Computed values

K₂PtF₄Cl₂ (I4/mmm, No. 139) by PET-MAD-S 1.6 (machine-learned potential) => lowest zone-center optical phonon frequency (negative if imaginary) -71.27 cm^-1
Pd₃Cu₅ (Cmmm, No. 65), uniaxially strained by +2.4% along [001], zero transverse strain by r²SCAN => lowest zone-center optical phonon frequency (negative if imaginary) 62.70 cm^-1
Sc2HfN3 (Immm) by HSE12s => lowest zone-center optical phonon frequency (negative if imaginary) 191.5 cm^-1
indium vanadate-III, +1.6% [100] uniaxial strain by PBEsol => lowest zone-center optical phonon frequency (negative if imaginary) 101.5 cm^-1, average electronic part of the relative permittivity 4.183, polarization-averaged long-wavelength refractive index 2.045
BaCaPtGa (R3m, No. 160) by PET-OMAD-S (machine-learned potential) => lowest zone-center optical phonon frequency (negative if imaginary) 56.07 cm^-1
Sr₆Ag₃AlSn₂ (C2, No. 5), uniaxially strained by +2% along [001], zero transverse strain by PBEsol => lowest zone-center optical phonon frequency (negative if imaginary) 21.08 cm^-1
AgAl4 (R-3m), +2% uniaxial strain along [11-20], other dimensions held by EAM (force field) => lowest zone-center optical phonon frequency (negative if imaginary) 46.87 cm^-1
FePtNi₁₀ (C2/m, No. 12), uniaxially strained by -2.4% along [010], zero transverse strain by SevenNet-0 (machine-learned potential) => lowest zone-center optical phonon frequency (negative if imaginary) 90.97 cm^-1
ZnAlPSe (R3m, No. 160) by PET-OMat-S (machine-learned potential) => lowest zone-center optical phonon frequency (negative if imaginary) 78.21 cm^-1, Tr(κL)/3 at 300 K 19.78 W/(m K), lattice thermal conductivity perpendicular to the c axis at 300 K 21.30 W/(m K), lattice thermal conductivity κL along c at 300 K 16.76 W/(m K), average lattice thermal conductivity of the isotopically pure crystal at 300 K 20.81 W/(m K)
AuPS₂ (Pm, No. 6) by SevenNet-l3i5+D3(BJ) (machine-learned potential) (remark: doubtful: it relaxed to a cell whose proportions differ from the given one's by over 8%) => lowest zone-center optical phonon frequency (negative if imaginary) 79.34 cm^-1
Hf4InGaO2 (P-6m2) by PBEsol => lowest zone-center optical phonon frequency (negative if imaginary) 51.05 cm^-1
C₃BrN (P2₁/m, No. 11) by HSE06+D3 => lowest zone-center optical phonon frequency (negative if imaginary) -50.72 cm^-1